Gd7Cu16TaO32 (space group P2, monoclinic) by r2SCAN+U -> B0 174 GPa
CsNi3In5 (space group P6/mmm, hexagonal) by r2SCAN+rVV10 -> B0 36 GPa
BaSr3O4 (space group Pm-3m, cubic) by r2SCAN+rVV10 -> B0 91 GPa
Zr3Pb2C2 (space group P-3m1, trigonal) by r2SCAN -> B0 91 GPa
MgNiIr (space group Imma) by PBEsol -> B0 177 GPa
MnFeSi (space group P-62m, hexagonal) by r2SCAN -> B0 170 GPa
SnGeF4 (space group P2_1, monoclinic) by r2SCAN+rVV10 -> B0 21 GPa
Sr2InO3Cl (space group P-42_1m, tetragonal) by r2SCAN+rVV10 -> B0 83 GPa
Lu2IrO6 (space group P42/mnm) by r2SCAN -> B0 181 GPa
Bi2Si4O11 (space group P4_2/m, tetragonal) by r2SCAN -> B0 35 GPa
GaAl3Sb2As2 (space group C2, monoclinic) by r2SCAN+rVV10 -> B0 66 GPa
YFe4Pt2 (space group P4_2/mnm, tetragonal) by r2SCAN -> B0 147 GPa
TiW3N6 (space group P63/mcm) by r2SCAN -> B0 240 GPa
Pt3CuAg2 (space group P-3m1) by r2SCAN -> B0 191 GPa
AcI3 (actinium(III) iodide) (space group Cmcm, orthorhombic) by r2SCAN+rVV10 -> B0 20 GPa
Ti4Pd20AgAu11In4 (space group P2/m, monoclinic) by r2SCAN -> B0 166 GPa